Compound	Space group	System	Method	Remark	Result
monoclinic HfO2(001) between Ti3AlC(001) electrodes	-	O atom (bonded to 3 Hf at 2.06 to 2.11 Å; 4.9 Å into the monoclinic HfO2(001) from the electrode's outer plane) in a stack	r2SCAN ΔSCF	atoms' shifts narrowly missed their lab check; one small model of the interface; the stack's own moments are left out; the shift's zero is unsure by a few tenths of an eV	core-level O 1s binding-energy shift (relative to the mean line 3 to 5.5 Å from the metal in the monoclinic HfO2(001)) 0.01 eV
Si(001)-2x1:Cl	-	reaction GeCl2(g) + Cl* → GeCl3* (insertion in a surface bond) at a surface Ge atom next to Ge, slab model with a 2.36 nm² lateral cell	transition-state theory on HSE06-D3(BJ)//r2SCAN+rVV10	not checked against measurements	log10 of the rate of crossing the barrier in s⁻¹ (from the gas at 1 Torr, per free site, 400 °C) -1.1; log10 of the rate of crossing the barrier in s⁻¹ (from the gas at 1 Torr, per free site, 600 °C) -0.6; log10 of the rate of crossing the barrier in s⁻¹ (from the gas at 1 Torr, per free site, 800 °C) -0.2; log10 of the rate of crossing the barrier in s⁻¹ (from the gas at 1 Torr, per free site, 1000 °C) 0.1; log10 of the rate constant of crossing the barrier in s⁻¹ (from the adsorbed state, 400 °C) 6.8; log10 of the rate constant of crossing the barrier in s⁻¹ (from the adsorbed state, 600 °C) 7.9
one Mg atom on free-standing graphene with a trivacancy	-	-	rev-vdW-DF2 on r2SCAN+rVV10 geometries	the same calculation in r2SCAN+rVV10 missed its lab check	binding energy (at its deepest site, against the free atom, positive if bound) 2.76 eV; energy relative to the free atom (at the transition state for passing through) -2.38 eV; energy relative to an adatom on the pristine sheet (at its deepest site) -2.61 eV; energy relative to an adatom on the pristine sheet (at the transition state for passing through) -2.23 eV
amorphous Si₃N₄ surface with 4.3 NH₂ nm⁻² and 4.3 NH nm⁻²	-	reaction Ru(tmm)(CO)3 → Ru(tmm)(CO)2* + CO (Ru(tmm)(CO)3 = tricarbonyl(trimethylenemethane)ruthenium) at a full inhibitor layer of butanal (bound by butanal → C4H8O*; 0.9 per nm²), 1.16 nm² of surface per supercell	r2SCAN+rVV10	an unconfirmed saddle; one patch of a glass that a learned potential made; the slab has a lower form	Bader charge of the reacting N atom at the transition state -1.59 e; Bader charge of the reacting Ru atom at the transition state 0.85 e; Bader charge of the reacting C atom at the transition state 1.09 e
aqueous [CdCl(OH)(H2O)3]	-	distorted trigonal bipyramidal, singlet	B3LYP-D4/C-PCM with no outer waters	-	O-H bond length of the most positive H 0.971 Å; zero-point energy 219.1 kJ/mol; coordination number of Cd 5
SiBrCl₂* decomposition to SiBrCl* + Cl* on the Si termination of C49-TiSi₂(021) in the a < c < b cell setting	-	-	optB88-vdW//rev-vdW-DF2	the same calculation in rev-vdW-DF2 missed its lab check; the saddle has no imaginary mode on a rigid slab; the barrier may be too low, as DFT didn't follow the whole path	activation barrier from the adsorbed reactant 0.46 eV
zinc(II) sulfide	F-43m	(111) cleavage, fracture surfaces ending in Zn and S layers respectively, originally 2.34 Å apart	DFT (r2SCAN)	-	density of broken bonds 7.9 per nm²; longitudinal elastic stiffness along the plane's normal 147 GPa
overlayer of SiF on Si-terminated MnP-type RhSi(011) (axes b < a < c)	-	slab area 1.58 × 10⁻¹⁴ cm² per cell	RPBE//rev-vdW-DF2	not checked against measurements	mean formation energy per adsorbate (0.6 per nm², against HF(g), SiH4(g) and H2(g)) -1.48 eV; mean formation energy per adsorbate (2.5 per nm², against HF(g), SiH4(g) and H2(g)) -1.63 eV; mean formation energy per adsorbate (5.1 per nm², against HF(g), SiH4(g) and H2(g)) -1.53 eV; mean formation energy per adsorbate (7.6 per nm², against HF(g), SiH4(g) and H2(g)) -1.34 eV; mean formation energy per adsorbate (10.1 per nm², against HF(g), SiH4(g) and H2(g)) -1.06 eV
clean (110) surface of molybdenum	-	C atom (in CH3; bonded to 3 H, and to 3 Mo of the surface) of reacted HfCp2Me2 (split into C11H13Hf (on Mo) and CH3 (on Mo)), areal coverage of 0.89 per square nanometer	RPBE ΔSCF on r2SCAN+rVV10 geometries	not checked against measurements; other products may be lower	core-level C 1s binding-energy shift (relative to C bonded to 3 H and Hf in gaseous HfCp2Me2, after adding the adsorbate-free surface's work function) 0.38 eV
an isolated pair of neutral Cu and Cs atoms	-	lowest electronic state found, relative to the separate atoms	scalar-relativistic PBE0	not checked against measurements	interaction energy (0.8 Å apart) 443.0 eV; interaction energy (0.9 Å apart) 266.6 eV; interaction energy (1 Å apart) 163.0 eV; interaction energy (1.1 Å apart) 102.1 eV; interaction energy (1.2 Å apart) 65.38 eV; interaction energy (1.3 Å apart) 42.47 eV
wurtzite CoO(0001) with 5.7 bridging OH per nm² (a model of cobalt's native oxide)	-	reaction MoOF4 → MoOF3* + F*, 1.40 nm² cell, gas at 10 Pa	transition-state theory on r2SCAN+rVV10	this method missed its lab check on sticking probabilities; a higher saddle may lie on the way; includes a rearrangement of the surface; other bonds change too	Arrhenius activation energy of the reaction from the adsorbed state (250 °C) 0.65 eV; log10 of the prefactor of the reaction from the adsorbed state in s⁻¹ (250 °C) 13.0; log10 of the rate constant of the reaction from the adsorbed state in s⁻¹ (250 °C) 6.7; log10 of the forward rate per site in s⁻¹, ignoring the reverse reaction (250 °C) 4.2
gaseous RuMeCl	-	name: chloro(methyl)ruthenium	B2GP-PLYP-D3(BJ)//ωB97X-D3(BJ)	not checked against measurements	anion vertical detachment energy 2.19 eV